Simulation summary

Sc13Ru7IrPt6Si (space group P1), (010) surface plane by DFT (r2SCAN) -> surface energy σ 2.04 J/m^2
Cu17S8 (space group P2), (100) surface by DFT (r2SCAN) -> surface energy σ 0.32 J/m^2
LiSn4Se8 (space group R-3m), (10-17) surface plane by DFT (r2SCAN) -> surface energy σ 0.27 J/m^2
Li2BeZnGa2As4 (space group P-4m2), (114) surface plane by r²SCAN+rVV10 -> surface energy σ 0.75 J/m^2
SrGa2S4 (space group Fddd), (010) surface by r²SCAN+rVV10 -> surface energy σ 0.66 J/m^2
Ta4Fe2Al (space group P6/mmm), (11-21) surface plane by DFT (r2SCAN) -> surface energy σ 2.73 J/m^2
LiMg2Ni (space group Fm-3m), (311) surface, no spin by DFT (r2SCAN) -> surface energy σ 1.08 J/m^2
Cs8Pb7HgBr24 (space group P-1), (101) surface plane by r²SCAN+rVV10 -> surface energy σ 0.23 J/m^2
Ba2PtH4 (space group Pbcm), (111) surface by DFT (r2SCAN) -> surface energy σ 0.49 J/m^2
Ir2Zn2Sb (space group Pcca), (001) surface plane by DFT (r2SCAN) (remark: perhaps lowered by a distortion) -> surface energy σ 1.23 J/m^2
As4S3 (space group Pnma), (112) surface plane by r²SCAN+rVV10 -> surface energy σ 0.17 J/m^2
W2Si3 (space group I4/mmm), (001) surface plane by DFT (r2SCAN) -> surface energy σ 1.56 J/m^2